First-principles data

In the lab, undoped BN (hexagonal, P63/mmc) shows a band gap of 6.4 eV (approximate). Calculations on Pt substituting for B in w-BN [P63mc] (1 in 24) with hybrid DFT (HSE06) yield a computed largest spacing between adjacent energy levels near the Fermi level of 2.759 eV, a computed gap between the highest occupied and lowest unoccupied levels of 1.212 eV, a total magnetization of the cell of 1 μ_B and a largest on-site spin moment of 0.488 μ_B.
Calculations on the (100) surface of Rb4KF5 [I4/mmm] (3.9 Å film) with DFT (PBEsol) yield a γ_surf of 0.3 J/m².
Calculations on As substituting for Se (6-fold site) in K2PbZrSe4 [P2/m] (1 in 16) with DFT (r2SCAN) (remark: doubtful) yield an energy of substitution of 1.9 eV.
Calculations on Bi2In2Ga2Se9 [C2/m] with HSE06+D3 yield an average distance d_avg from Ga to the 6 nearest atoms of 2.669 Å.